Computed values

| crystal | space group | system | theory | remark | result |
|---|---|---|---|---|---|
| aqueous-phase reaction of H2O2 with the yttrium silicate model cluster Y(OH)2(H2O)–OSi(OH)3 that breaks the Y–O bond but preserves the O–O bond | - | 3 additional explicit waters, etchant concentration 1 mol L⁻¹, via initial coordination of the entering ligand to the metal, not the lowest route located | ωB97M-V/SMD//B3LYP-D4 | this method missed its lab check; the metal has fewer neighbors than in many solids, so may react far more easily than its film; the metal may hold too few waters; ωB97M-V's barriers on metals are below measured ones; forms with a further bridge, which can be much lower, were left out | effective activation Gibbs energy at 25 °C (maximum rise above the lowest preceding minimum, reactants included) 53.8 kJ/mol |
| gas-phase reaction BMe2(NHEt) → BMe2(NH2) + C2H4 | - | - | r2SCAN-D4//PBE0-D3(BJ) | not checked against measurements | single-step barrier height in enthalpy at 298 K 340.8 kJ/mol |
| monoclinic P21/c HfO2 with 3.12% cation-site Mg doping and 1.56% of O sites vacant for charge compensation | - | coherent with the (111) plane of the polar phase at +1% biaxial strain, in its own most stable orientation, one SQS supercell (Hf31MgO63) | r2SCAN+rVV10 | - | average volume per cation 32.72 Å^3; mean in-plane stress (tensile positive) -5.4 GPa |
| anatase TiO2 | I41/amd | W on Ti's site next to a vacancy of Ti, in the lowest form on its migration path | r2SCAN | not checked against measurements | relaxation volume in charge state -2 with the Fermi level at the valence band maximum 2.1 Å^3; relaxation volume at charge -2, Fermi level at the bottom of the conduction band 3.2 Å^3 |
| electron-induced dipolar dissociation of gaseous CBr2I into I⁻ and CBr2⁺ | - | - | PBE0-D3(BJ)//ωB97X-D3(BJ) | not checked against measurements | 0 K thermochemical limit for the reaction 7.60 eV |
| pair of neutral Si and Ta atoms in vacuum | - | lowest-lying state found, central collision (b = 0), energy in the centre-of-mass frame | scalar-relativistic ωB97M-V | not checked against measurements | r_min at 300 eV 0.793 Å; r_min at 1000 eV 0.560 Å; r_min at 3000 eV 0.3914 Å |
| Cu(111) with 4.6 Cl per nm² on its terrace | - | etch step *CuCl + *Cl → CuCl2(g) (the Cu is an adatom, and takes Cl from the terrace), 0.88 nm² cell | r2SCAN+rVV10 | not checked against measurements | surface reaction energy before product desorption -0.32 eV |
| amorphous SiBCN with 8 at.% H (Si28B24N54C8H10 model) | - | reaction B-C + HF → B-F + H-C of one molecule with one B-C bond, for one 1.59 Å bond between the attacked B (bound to 2 N, 1 C) and the leaving C (bound to 3 B, 1 Si, at 99°, 116° and 126° to the bond), selected for a low-energy transition state | transition-state theory on r2SCAN+rVV10 | not checked against measurements; the glass is a bond-switching model; no tunnelling or back reaction | base-10 logarithm of the ZPE-inclusive rate prefactor in s⁻¹ at 25 °C 13.9; base-10 logarithm of the ZPE-inclusive rate prefactor in s⁻¹ at 400 °C 12.9; base-10 logarithm of the ZPE-inclusive rate prefactor in s⁻¹ at 900 °C 12.6 |
| reaction Rh(EtCp)(cod)(g) + 39/2 H2(g) → Rh(s) + 15 CH4(g) | - | cod: 1,5-cyclooctadiene | rev-vdW-DF2 | this method missed its lab check, putting depositions too far uphill | electronic contribution to the reaction energy -15.00 eV; Gibbs free energy of reaction at 200 °C and 1 bar partial pressure of each gas -10.27 eV; Gibbs free energy of reaction at 300 °C and 1 bar partial pressure of each gas -9.85 eV; Gibbs free energy of reaction at 400 °C and 1 bar partial pressure of each gas -9.37 eV |
| hydroxylated α-Al2O3(0001) (15.3 bridging OH/nm²) | - | C atom (in C7H9Ru; bonded to H, 2 C and Ru; one of 4 alike) of the adsorbed product of the step O-H* + Ru(EtCp)2 → O-Ru(EtCp)* + EtCpH, adsorption density 0.73 nm⁻² | r2SCAN ΔSCF on r2SCAN+rVV10 geometries | not checked against measurements; the product may have lower forms | core-level C 1s binding-energy shift (relative to C bonded to H, 2 C and Ru in gaseous Ru(EtCp)2, 1.43, 1.43 and 2.18 Å from its heavy neighbours) -1.32 eV; initial-state part of the C 1s shift (relative to C bonded to H, 2 C and Ru in gaseous Ru(EtCp)2, 1.43, 1.43 and 2.18 Å from its heavy neighbours) -0.69 eV; final-state (screening) part of the C 1s shift (relative to C bonded to H, 2 C and Ru in gaseous Ru(EtCp)2, 1.43, 1.43 and 2.18 Å from its heavy neighbours) -0.63 eV |
| the aqueous cleavage of the Si-Si bond of Si(OH)2F-SiH3 (a cluster model of silicon) by HF2⁻ | - | 3 further explicit waters, etchant at 1 mol/L, associative path | r2SCAN-D4/SMD//B3LYP-D4 | this method missed its lab check; the change with temperature is unreliable | log10 k (Eyring, per bond, k in s⁻¹, 80 °C, 1 M etchant) 2.5 |
| initially bare GaAs(110), after adsorbing 8.9 Cl per nm² | - | removal of one surface atom as GaCl3(g), 1.35 nm² cell | RPBE//r2SCAN+rVV10 | not checked against measurements; a rebuilt layer, which a real surface needn't reach; an upper bound | minimum removal energy over the sites sampled, any ligands coming from the surface -0.02 eV |
| V_O near the Al2O3/Al0.25Ga0.75N(0001) interface | - | 4.8 Å inside the a-Al2O3 layer, measured from interface 1 with the Ga-face (0001) of Al0.25Ga0.75N, site bonded to 3 Al atoms | r2SCAN | one site in one model; a nearby site is lower; a lower state of another sort isn't counted; not converged with the cell's size; a lower structure may be missing; the same calculation in HSE06 missed its lab check | effective correlation energy U (negative for negative-U behavior), charge state +1 0.76 eV |
| titanium nitride | Fm-3m, #225 | [011] step on the (100) surface, vicinal (5 -1 1), terrace width = 7.4 Å, step height = 1 layer, unreconstructed, minimum-energy edge termination (PBEsol, midpoint μ), CN_min = 3 (N), N excess vs bulk + terraces = 0.5 atoms/period | PBEsol | the same calculation in r2SCAN+rVV10 missed its lab check | formation energy per step period at the center of the chemical potential range bounded by the pure elements 1114 meV; step formation energy β per unit length (chemical potentials halfway between the elemental limits) 374.1 meV/Å; step formation energy per period in the Ti-rich limit (μ_Ti of pure Ti) 2086 meV; step formation energy per period in the N-rich limit (μ_N of pure N) 142 meV |
| gas-phase reaction SbH2(iPr) → SbH + C3H8 | - | - | PBE0-D3(BJ) | not checked against measurements | heat of reaction at 298 K (ΔH, negative if exothermic) 66.0 kJ/mol; molar reaction entropy Δ_rS_m at 298 K and 1 bar 131 J/(mol K) |
| bare Ru(0001) | - | reaction Hacac → acac* + H* (by O-H scission; Hacac = acetylacetone (enol)), 1.01 nm² cell, gas at 10 Pa | transition-state theory on r2SCAN+rVV10 | this method missed its lab check on sticking probabilities; with estimated vibrations | log10 of the prefactor of the reaction from the adsorbed state in s⁻¹ at 250 °C 13.0; log10 k_fwd (k_fwd in s⁻¹, adsorbed reactant) at 250 °C 3.7 |
| orthorhombic osmium diboride | Pmmn, #59 | geometry optimized at the r²SCAN level, axis convention a < c < b | HSE06 + Boltzmann transport with a constant mean free path | the same calculation in r2SCAN missed its lab check; the mean Hall coefficient's sign depends on the scattering that is assumed | Hall carrier density at 295 K from the absolute value of the average Hall coefficient 17.9 ×10²² cm⁻³; Hall mobility at 295 K normalized to a 1 nm mean free path 0.197 cm²/Vs |
| magnesium oxide | Fm-3m, #225 | cleavage along the (210) plane, separated between two adjacent mixed Mg–O layers, originally 0.94 Å apart | r2SCAN | - | cohesive stress at a rigid separation of 0.15 Å 17.8 GPa; cohesive stress at a rigid separation of 0.3 Å 26.2 GPa; cohesive stress at a rigid separation of 0.45 Å 29.3 GPa; cohesive stress at a rigid separation of 0.51 Å 29.5 GPa; cohesive stress at a rigid separation of 0.6 Å 29.1 GPa; cohesive stress at a rigid separation of 0.8 Å 26.5 GPa |
| reaction Mo(C6H6)2* + O* → Mo(C6H6)* + cyclo[CH(O)CHCHCHCHCH]* on Mo(110) precovered with 9.1 O per nm² | - | surface cell area 1.75 nm² | r2SCAN+rVV10//rev-vdW-DF2 | the same calculation in rev-vdW-DF2 missed its lab check on clean surfaces' barriers; the barrier may be far too high, as the path may not begin at the reactant's lowest pose; a lower path, on which other bonds change too, may exist; the clean surface's value is doubtful; DFT didn't follow the whole path; the clean surface's cell may differ in width; it binds differently on the clean surface | change in apparent activation energy relative to the clean surface, both measured from the gas phase 1.12 eV |
| near-interface oxygen vacancy in a-HfO2/a-InGaZn4O7 | - | 1.8 Å into the amorphous InGaZn4O7 from interface 1, total charge +1, reaction: H in the O vacancy → the vacancy + H on a nearby anion | r2SCAN + harmonic transition-state theory | one path at one site in one model; the products have a lower arrangement; only H's modes are counted; no tunnelling; not checked against measurements | KIE (kH/kD) of the reverse reaction at 125 °C 4.3; KIE (kH/kD) of the reverse reaction at 400 °C 2.5 |
| an isolated pair of neutral B and Sr atoms | - | lowest electronic state found, head-on collision, by centre-of-mass energy | scalar-relativistic MP2 | not checked against measurements | r_min at 1000 eV 0.372 Å; r_min at 3000 eV 0.2242 Å |
| hydroxylated monoclinic HfO2(-111) surface (2.3 terminal OH/nm², 2.3 bridging OH/nm²) | - | surface Hf atom (bonded to 6 O, and to O of the adsorbate; 1.8 Å below the adsorbate-free surface's top heavy atom) beside intact adsorbed CF3COOH, adsorption density 0.76 nm⁻² | r2SCAN ΔSCF on r2SCAN+rVV10 geometries | its lab check passed, but had no case like this; its calibration, in a metal, may not carry over; at best metastable, as a reacted form is lower; a bond of the surface opens; less sure for a transition metal in a compound | EB(Hf 4f7/2) (adsorbate-free surface E_vac = 0, calibrated to one experimental line) 21.52 eV |
| gas-phase reaction Al(CH3)2Br → Al(CH2)Br + CH4 | - | - | transition-state theory on r2SCAN-D4//PBE0-D3(BJ) with Lindemann falloff | the same calculation in ωB97M-V missed its lab check on main-group rates | log10(k/s⁻¹) at 300 °C and 100 Pa N2 -16.1 |
| pseudomorphic W film on Ir(110) | - | - | RPBE | the same calculation in r2SCAN+rVV10 missed its lab check on wetting | energy change per atom on transferring metal from its unstrained bulk to monolayer 1 (negative when it wets) -0.02 eV; energy per atom to add ML 2, referenced to strain-free bulk metal 0.53 eV; energy per atom to add ML 3, referenced to strain-free bulk metal 0.26 eV; difference in surface energy between the 1 ML-covered and clean substrate, film atoms referenced to the bulk metal -0.03 J/m²; first-layer binding energy per atom with respect to isolated gas-phase atoms (positive if bound) 7.67 eV; energy per film atom to move the first monolayer from on top of the substrate to just below its top layer -0.75 eV |
| cyclo[CCHCHCHCH]* + * → cyclo[CCCHCHCH]* + H* on CoAl(110) (Al/Co-terminated) | - | - | harmonic transition-state theory on RPBE//rev-vdW-DF2 | - | base-10 logarithm of the forward reaction rate constant in s⁻¹ at 200 °C 11.1; base-10 logarithm of the forward reaction rate constant in s⁻¹ at 300 °C 11.5; base-10 logarithm of the forward reaction rate constant in s⁻¹ at 400 °C 11.8; log10 kb (s⁻¹ per site, unit coverages) at 300 °C 5.2 |
| H/Si(001)-(2×1) with one As atom at the nearest like surface site not directly bonded to the active site | - | reaction H* + H* → H2(g) (recombinative desorption) at neighbouring atoms of two dimers in one row (Si-H and Si-H), As site unoccupied by H, 2.36 nm² periodic cell | HSE06-D3(BJ)//r2SCAN+rVV10 | r2SCAN+rVV10 missed its lab check on barriers | activation energy barrier (Ea) 2.32 eV; reverse barrier from the adsorbed products 0.07 eV; overall barrier height, largest energy difference between any state and a later, higher one, counting desorption 2.33 eV |
| FeSi-type AlPt | - | at the r2SCAN equilibrium geometry | r2SCAN+SOC + Boltzmann transport with a constant mean free path | the same calculation in r2SCAN missed its lab check | Hall carrier density at 295 K from the absolute value of the average Hall coefficient 0.331 ×10²² cm⁻³; Hall mobility at 295 K normalized to a 1 nm mean free path 4.81 cm²/Vs |
| Si cluster model SiH(OH)2-SiH3 undergoing Si-Si oxidation by aqueous peroxyacetic acid | - | reactants plus 3 explicit H2O, etchant conc. 1 M, multistep oxidative route | PBE0-D3(BJ)/SMD//B3LYP-D4 | this method missed its lab check; the change with temperature is unreliable | log10 k (Eyring, per bond, k in s⁻¹, 80 °C, 1 M etchant) 1.7 |
| methylated amorphous SiO2 (a model of SiOCH), with 2.8 Si-CH3 and 1.4 OH per nm² | - | reaction [C2H3O2]* + MoO2Cl2 → Cl* + [C2H3O2]MoO2Cl at a full inhibitor layer of acetic acid (bound by AcOH + OH* → C2H3O2* + H2O; 0.7 per nm²), 1.45 nm² cell, gas at 10 Pa | transition-state theory on optB88-vdW//r2SCAN+rVV10 | not checked against measurements; an unconfirmed saddle; one patch of a glass that a learned potential made; the slab may have a lower form; with estimated vibrations | base-10 logarithm of the per-site net rate in s⁻¹ at 250 °C, assuming no competing reactions -7.4; base-10 logarithm of the per-site net rate in s⁻¹ at 400 °C, assuming no competing reactions -5.8; base-10 logarithm of the per-site net rate in s⁻¹ at 550 °C, assuming no competing reactions -4.7 |
| amorphous Si3N4, surface groups: 4.3 NH2/nm² + 4.3 NH/nm² | - | reaction [C4H10N]H* + Ru(EtCp)2 → [C4H10N]Ru(EtCp)* + EtCpH (Ru(EtCp)2 = bis(ethylcyclopentadienyl)ruthenium) at a full inhibitor layer of butylamine (bound by BuNH2 → C4H11N*; 1.7 per nm²), surface cell area 1.16 nm², p = 10 Pa | transition-state theory on optB88-vdW//r2SCAN+rVV10 | not checked against measurements; a spectator ligand has slipped on or left its metal; an unconfirmed saddle; its edge-sharing tetrahedra may be unusually reactive; one patch of a glass that a learned potential made; other bonds change too; the slab has a lower form; with estimated vibrations | log10 k_fwd (k_fwd in s⁻¹, adsorbed reactant) at 250 °C -18.9 |
| 3C-SiC (F-43m) containing 1.8×10²¹ cm⁻³ of substitutional B_C (3.7% of the C sublattice) | - | periodically repeated neutral dopants, lattice constants fixed at the undoped r2SCAN values, no SOC | TASK on r2SCAN geometries | not checked against measurements; its carriers are neither clearly free nor bound | band velocity relative to the undoped band's (corrected for the array's band folding, valence band, at the level that one hole per dopant would reach) 0.94; percentage of spectral weight left in the unfolded valence band at the level reached if each dopant contributed one hole 64 %; share of the band on B (valence band, at the level that one hole per dopant would reach) 16 %; share of the band on the replaced atom before doping (valence band, at the level that one hole per dopant would reach) 2.7 % |
| the aqueous oxidation of the Si-Si bond of Si(SiH3)2(OH)-SiH3 (a cluster model of silicon) by HO2⁻ | - | no further explicit waters, etchant at 1 mol/L, multistep oxidation | B3LYP-D4/C-PCM | this method missed its lab check; with so few waters the separated reactants lie too high, so the etchant seems too reactive | rise in G at 25 °C evaluated between the same two points as the ωB97M-V barrier 46.5 kJ/mol |